With HSE06, we obtain for KO3Ta in No. 12 a unit-cell edge length a of 10.60 Å, a lattice parameter b of 3.823 Å and a c of 7.610 Å.
Calculations on the Va_Mg⁰ defect in CaMg2Rh in No. 63 (32-atom cell, chemical potentials of the pure elements) with optB88-vdW (remark: doubtful: it includes the strain energy of another functional's geometry) yield a ΔEf of 1.7 eV.
Calculations on a neutral Sb vacancy (site 1 of 6) in InGa5Sb6 in P3m1 (36-atom cell, from the pure elements) with vdW-DF2 (remark: doubtful) yield a ΔEf of 1.9 eV.
With LDA, we obtain for the Hg_Zn defect (site 1 of 4) in BeTe8Zn7 in No. 38 (1 in every 14 substituted) (remark: doubtful: it includes the strain energy of another functional's geometry) a substitution energy E_sub of 0.6 eV.
With r²SCAN, we obtain for the Va_As⁰ defect in As2HfNi2 in No. 164 (30-atom cell, chemical potentials of the pure elements) a ΔEf of 3.1 eV.
Calculations on As substituting for Se in a sheet of GaSe (1 in 18) with r²SCAN yield a total magnetic moment per cell of 1 μB and a maximum local spin moment of 0.243 μB.
With mTASK, we obtain for the Au_Ti defect in ilmenite NiO3Ti in No. 148 (1 in every 8 substituted) a maximum local spin moment of 1.727 μB.
Calculations on the Va_Pt⁰ defect (next to 4 Cu, 5 Pt and 3 Y) in Cu5Pt5Y2 in No. 47 (24-atom cell, chemical potentials of the pure elements) with PBEsol yield a ΔEf of 1.6 eV.
Calculations on IrPt in I41/amd with PET-MAD-S 1.6 (machine-learned potential) yield a V/N of 15 Å^3/atom.
With rVV10, we obtain for the I_Te defect (site 2 of 2) in BiBr4Te2 in No. 2 (1 in every 8 substituted) a total magnetic moment per cell of 1 μB and a maximum local spin moment of 0.225 μB.
With HSE06, we obtain for a (110)-oriented surface of Ag5Pt3 in No. 123 (4.0 Å thick) a vacuum work function of 5.0 eV.
With PBEsol, we obtain for BaSrMgPd in R3m a mean density of states in a window of roughly ±0.4 eV centred on EF of 0.756 states/eV per atom.
With HSE06, we obtain for a neutral B interstitial in Zr3RuZn2 in P-3m1 (36-atom cell, from the pure elements) (remark: doubtful: it includes the strain energy of another functional's geometry) a ΔEf of 0.1 eV.
Calculations on a thin film exposing the (10-10) face of BaO (around 8 Å in thickness) with SCAN+rVV10 yield an electron affinity (EA) of 1.0 eV.
Calculations on Ba3BiO in R-3m with r²SCAN yield a unit-cell edge length a of 7.696 Å, a c of 9.434 Å, a density of 6.557 g/cm3, a mean NN distance of 2.947 Å and a mean nearest-neighbour (NN) distance of bismuth for a coordination number of 12 of 3.849 Å.
Calculations on the C_P defect (site 2 of 2) in AsNb2P in No. 5 (1 in every 9 substituted) with HSE06 yield a calculated highest occupied to lowest unoccupied eigenvalue gap of 0.000 eV.
With r²SCAN, we obtain for CuPd2Sc3 in No. 164 a mean density of states in a window of roughly ±0.4 eV centred on EF of 0.662 states/eV per atom.
With PBEsol, we obtain for a (101)-oriented surface of Ge2Y3 in No. 127 (7.3 Å thick) a vacuum work function of 3.2 eV.
Calculations on zinc-blende AlSb with evGW0@r²SCAN yield a calculated electronic band gap of 1.9 eV. In experiments on it, the band gap is 1.58 eV (zincblende, 300 K).
With r²SCAN, we obtain for the (11-20) surface of HfZrPd4In2 in P-6m2 (11.2 Å film) a mean NN distance of 2.704 Å, a z_max − z_min of the slab's atomic positions of 9.469 Å and a minimum distance between any two atoms of 2.635 Å.
With r²SCAN, we obtain for a (001)-oriented surface of Ca2LaO6Sb in No. 14 (12.3 Å thick) (remark: doubtful: the cells may differ in a second way, such as a distortion that only some of them made, so their differences needn't come from the stated change) a surface energy γ of 1.5 J/m^2.
Calculations on the Ir_Pt defect in Fe5MnPdPt in No. 38 (1 in every 4 substituted) with PBEsol yield a unit-cell edge length a of 3.046 Å, a lattice parameter b of 8.170 Å, a c of 8.081 Å, an avg. dopant–NN distance (14 neighbors) of 2.695 Å and a relative change in mean atomic volume of -0.461 %.
With r²SCAN+rVV10, we obtain for ScNi2Al2 in P4/nmm a mean density of states in a window of roughly ±0.2 eV centred on EF of 0.582 states/eV per atom.
Calculations on Cd6SSe6Sn2Te in No. 38 with r²SCAN yield a mean density of states in a window of roughly ±0.4 eV centred on EF of 0.143 states/eV per atom and an energy of mixing ΔE_mix (reference states: SnCd3SSe3 and SnCd3TeSe3, both in space group I4mm) of 0.337 meV atom⁻¹.